| crystal | symmetry | method | result |
|---|---|---|---|
| RbHCl2 | I4/mcm, #140 | r2SCAN | D_calc 2.486 g/cm3; avg. NN distance r_NN 2.017 angstrom; length of lattice vector a 7.106 angstrom; unit-cell edge length c 8.326 angstrom; average distance between Rb and its 8 nearest neighbours 3.400 angstrom |
| GeV2C2Sn | P3m1, #156 | r2SCAN | D_calc 5.489 g/cm3; avg. NN distance r_NN 2.099 angstrom; length of lattice vector a 3.357 angstrom; unit-cell edge length c 9.836 angstrom; mean first-shell distance at the V site 1.999 angstrom |
| InRbBr3 | Imm2, #44 | r2SCAN | D_calc 3.524 g/cm3; avg. NN distance r_NN 2.765 angstrom; length of lattice vector a 9.084 angstrom; b 14.23 angstrom; unit-cell edge length c 6.417 angstrom; average distance between Rb and its 8 nearest neighbours 3.644 angstrom |
| MgInPd2 | Fm-3m, #225 | r2SCAN | D_calc 8.809 g/cm3; avg. NN distance r_NN 2.783 angstrom; length of lattice vector a 6.426 angstrom; mean distance between the magnesium site and the 8 closest atoms 2.783 angstrom |
| FeGa | Pm-3m | r2SCAN | D_calc 8.210 g/cm3; avg. NN distance r_NN 2.546 angstrom; length of lattice vector a 2.939 angstrom; mean distance between the gallium site and the 8 closest atoms 2.546 angstrom |
| TaSi | P-6m2, #187 | r2SCAN | D_calc 10.92 g/cm3; avg. NN distance r_NN 2.652 angstrom; length of lattice vector a 3.036 angstrom; unit-cell edge length c 3.981 angstrom; mean distance between the silicon site and the 6 closest atoms 2.652 angstrom |
| WZrNb | Imma, #74 | r2SCAN | D_calc 10.56 g/cm3; avg. NN distance r_NN 2.836 angstrom; length of lattice vector a 5.261 angstrom; b 5.704 angstrom; unit-cell edge length c 7.715 angstrom; mean distance between the zirconium site and the 6 closest atoms 2.774 angstrom |
| PdCsO6Br | P312, #149 | HSE06 | D_calc 4.704 g/cm3; avg. NN distance r_NN 1.942 angstrom; length of lattice vector a 4.973 angstrom; unit-cell edge length c 6.844 angstrom; mean distance between the bromine site and the 6 closest atoms 1.782 angstrom |